Calculated properties

With DFT-r2SCAN, we obtain for Ag3Cd2Al3O8 (#81) a formation energy of -1.85 eV per atom.
With HSE06, with r2SCAN's spin-orbit correction and a shift set by hand, we obtain for ordered Mg0.5Zn0.5Se (#33) (light: 405, lifetime: 1, gap: HSE06, bands: semilocal, shift: -0.14) (remark: with an input set by hand) a calculated absorber band gap in the cell of 2.78 eV.
With AFQMC on cohesion (with the RPA's size correction), we obtain for Na2ZnBe2O4 (#8) an AFQMC atomization energy per atom of 4.48 eV per atom and a correlation share of E_coh of 31 %.
Calculations on Ti5Te6 (#164) with r2SCAN+rVV10 yield a formation energy of -0.84 eV per atom.
Calculations on Ge2MoN4 (R3m) with DFT-r2SCAN yield a net magnetization of 0.00 μB/atom.
With r2SCAN+rVV10, we obtain for Zr2OSe3 (#62) a formation energy of -2.05 eV per atom.
Calculations on MgTa (#123) with DFT-r2SCAN yield a formation energy of 0.37 eV per atom.
Calculations on MnCoGa (#62) with DFT-r2SCAN yield a formation energy of -0.22 eV per atom.
Calculations on Tb2Mn2O5 (#8) with DFT-r2SCAN yield a volume of 14.1 A^3/atom.
Calculations on Sn5Te4 (#162) with r2SCAN+rVV10 yield a volume of 30.8 A^3/atom.
With DFT-r2SCAN, we obtain for PaOs3B (P-6m2) a net magnetization of 0.00 μB/atom.
Calculations on BeB2O4 (#148) with DFT-HSE06 yield a calculated direct band gap of 9.61 eV.